DFT results

HfTaNb2Si4 (space group Pmmm, #47) by GGA-PBE => d_max from Si to its first coordination shell 3.056 Å
InAl2As3 (space group P3m1, #156), lattice parameters set to GaAl2As3 values by PBE0@PBE => calculated direct gap E_g,dir 2.755 eV